First-principles data

When SnSSe (space group P6₃mc) is calculated with HSE06+D3(BJ), the volume is 23 Å3/atom. We ran r²SCAN on GeSi₇ (space group Cm) (-0.8% biaxial strain in the (001) plane) and found that its volume is 20 Å3/atom. When the strontium ruthenium silicide SrRu₂Si₂ (space group I4/mmm) is calculated with PBEsol, the min. optical phonon freq. at Γ (imag. as negative) is 129.3 cm⁻¹, the ρ_ab (phonon-limited, 300 K) is 24.02 micro-ohm cm, the 300 K lattice-scattering resistivity along c is 34.12 micro-ohm cm, the EPC constant λ is 0.233 and the conduction-electron mean free path at 300 K is 10.07 nm. When IrNi (space group P4/mmm) (on the lattice of IrRh) is calculated with HSE06, the calculated band-gap energy is 0.0 eV. We ran PBEsol on wurtzite gallium monophosphide (space group P6₃mc) and found that its formation energy per atom is -0.4 eV atom⁻¹. In experiments on GaP (zincblende, F-43m), the formation enthalpy is -100.2 kJ/mol (298 K). We ran r²SCAN on the rubidium silver gold sulfide RbAg₂AuS₂ (space group C2/m) (+1.6% biaxial strain in the (010) plane) and found that its min. optical phonon freq. at Γ (imag. as negative) is 43.26 cm⁻¹, its average high-frequency dielectric constant is 4.756 and its orientationally averaged refractive index in the long-wavelength limit is 2.181. We ran r²SCAN on Ga₅In₂As₆Sb (space group R3m) and found that its volume is 25 Å3/atom. We ran SCAN on the Ti-Ru compound Ti₃Ru (space group Fm3̄m) and found that its volume is 15 Å3/atom.